Au3Cu5 in Cmmm, at 12 gigapascals by DFT (PBEsol) (remark: without LO-TO splitting) -> highest-frequency Γ mode without LO–TO splitting 248 cm^-1
Cr5W in C2/m by DFT (PBEsol) (remark: without LO-TO splitting) -> highest-frequency Γ mode without LO–TO splitting 356 cm^-1
BaMnWO6 in P312, -1% strain applied along the [11-20] axis by r2SCAN meta-GGA -> maximum atom-resolved spin moment 2.644 μB, total energy per atom referenced to zero strain 0.649 meV atom⁻¹, uniaxial stress (tension positive) -1.424 GPa
Zr4Cd in I4/mmm by HSE06 hybrid DFT -> volume 23 Å³/atom
CsNO3 in R32 by SevenNet-0 (machine-learned potential) -> elastic modulus C11 27.41 GPa, elastic modulus C12 14.86 GPa, elastic modulus C13 13.32 GPa, elastic modulus C33 12.39 GPa, elastic modulus C44 3.88 GPa
Rb2WO2F4 in C2/m by r2SCAN0+SOC -> calculated smallest direct gap 5.334 eV
Cd2ZnTe3 in P3m1 by r2SCAN meta-GGA -> volume 33 Å³/atom
Ca2AlTaO6 in R-3 by r2SCAN+D3(BJ)-ATM -> ε(0) 33 [observed: Ca(Al0.5Ta0.5)O3 (alloy, perovskite, P21/c): static permittivity 20 (ceramic, microwave frequency)]
Zn5OSe4 in I-4m2 by DFT (PBEsol) -> volume 20 Å³/atom
Cs2ZnF5 in P4/mmm, -2% biaxial strain parallel to (001) by DFT-LDA -> total energy per atom referenced to zero strain 1.914 meV atom⁻¹, half-trace of the in-plane stress tensor (compression negative) -0.831 GPa
Lu4C2SbAs in P-6m2 by PET-OMat-S (machine-learned potential) -> G_Hill 51.51 GPa, VRH Young's modulus 130.0 GPa, elastic modulus C11 151.0 GPa, elastic modulus C12 62.36 GPa, elastic modulus C13 54.33 GPa, elastic modulus C33 174.2 GPa
CuInSTe in I2_12_12_1 by r2SCAN meta-GGA -> volume 26 Å³/atom
Pt6SnPb5 in R32, -0.75% biaxial strain parallel to (0001) by AM05 -> average DOS within approximately ±0.4 eV of the Fermi level 0.454 states/eV per atom
IrAl in P3m1, at the lattice parameters of NiAl by DFT (PBEsol) -> phonon contribution to the basal-plane electrical resistivity at 300 K 11.50 micro-ohm cm, phonon-limited resistivity along the c axis at 300 K 24.07 micro-ohm cm, λe-ph 0.367, 300 K electron mean free path 7.436 nm
AlVO4 (aluminium vanadate) in F-43m by LDA+U (remark: without LO-TO splitting) -> highest-frequency Γ mode without LO–TO splitting 1059 cm^-1
Ta3AlC2 in P63/mmc, at 4 GPa by PET-MAD-S 1.6 (machine-learned potential) -> lowest Γ-point phonon frequency excluding acoustic modes (imaginary reported as negative) 50.06 cm^-1
AgZn2GaS4 in I-42m by DFT (PBEsol) -> bulk elastic modulus 76 GPa
PdPt2Bi2 in R-3m, +1% biaxial strain parallel to (0001) by HSE06 hybrid DFT -> lowest Γ-point phonon frequency excluding acoustic modes (imaginary reported as negative) 70.99 cm^-1
LaMoO4 in C2/c by r2SCAN meta-GGA -> magnetic moment 0.2 μ_B/atom
Y2Ni2Te in P-6m2, -2% biaxial strain parallel to (0001) by r2SCAN meta-GGA -> average DOS within approximately ±0.2 eV of the Fermi level 1.040 states/eV per atom, total energy per atom referenced to zero strain 8.116 meV atom⁻¹, half-trace of the in-plane stress tensor (compression negative) -2.982 GPa
VPd3Se4 in P-43m by mBEEF -> volume 25 Å³/atom
MgHg2Pb2S5 in Imm2 by r2SCAN meta-GGA -> lowest Γ-point phonon frequency excluding acoustic modes (imaginary reported as negative) -48.08 cm^-1
RbCl2 in I4/mmm by r2SCAN meta-GGA -> volume 35 Å³/atom
ordered MoS1.2Se0.8 in Cm by r2SCAN+D3(BJ) -> calculated band gap 1.0 eV
Bi2Te3 (bismuth telluride) in Pnma by r2SCAN+D4 (remark: doubtful: it includes the strain energy of another functional's geometry) -> heat of formation -0.2 eV per atom [observed: Bi2Te3 (hexagonal, R-3m): formation enthalpy -0.163 eV/atom (298 K)]
Al3PAs2 in I-4m2, -0.8% biaxial strain in the (110) plane by r2SCAN meta-GGA -> total energy per atom referenced to zero strain 1.139 meV atom⁻¹, half-trace of the in-plane stress tensor (compression negative) -1.038 GPa
TlIrTe2 in P-3m1 by HSE06 hybrid DFT -> bulk elastic modulus 55 GPa
HfNi2Cu in I-4m2 by SevenNet-l3i5 (machine-learned potential) -> volume 13 Å³/atom
Ga3AlN4 in P3m1, +2.4% biaxial strain in the (0001) plane by GFN1-xTB (tight binding) -> volume 13 Å³/atom
ordered Hf0.5Ti1.5Si in P-3m1 by MACE-MPA-0 (machine-learned potential) -> elastic modulus C44 74.82 GPa, Poisson's ratio from the Hill-averaged bulk and shear moduli 0.284, longitudinal sound velocity vl (polycrystalline) 6.278 km s⁻¹, transverse acoustic velocity vT in polycrystalline form 3.447 km s⁻¹, Debye temperature from elastic constants 455.0 K
Pd5Pb in R32 by PBEsol+SOC -> calculated band gap 0.0 eV
CaAu4Sb2 in R-3m by PET-OMAD-S (machine-learned potential) -> volume 21 Å³/atom